Crystal & Space group & Case & Method & Remark & EA [eV] & experiment \\
\hline
(110) Pb3 Se3 Sn1 Te1 surface & P4mm, no. 99 & 6.3 Å film & hybrid DFT (HSE06) & - & 2.96 & - \\
(11-20) ordered In0.5Al0.5Se surface & R3m, no. 160 & 9.3 Å film & hybrid DFT (HSE06) & - & 3.99 & - \\
(110) magnesium sulfate surface & I4_1/amd, no. 141 & 7.0 Å film & HISS & - & 1.93 & - \\
(100) B4 In1 Sb5 surface & Imm2, no. 44 & 7.5 Å film & HSE12 & doubtful: this k-mesh is coarse for a metal & 4.14 & - \\
KLi2AsBr6 & R-3 & (11-20) surface, 6.7 Å film & DFT (r2SCAN) & - & 3.97 & - \\
Br6 Cd1 Mn2 & - & 2D sheet & DFT-PBEsol & - & 4.32 & - \\
(11-20) magnesium oxide surface & P6_3mc, no. 186 & 8.1 Å film & HISS & - & 1.82 & MgO (Fm-3m): electron affinity 1 eV \\
Al2Se3 & - & (110) film, about 7 Å thick, with S for the outermost Se & hybrid DFT (HSE06) & - & 3.67 & - \\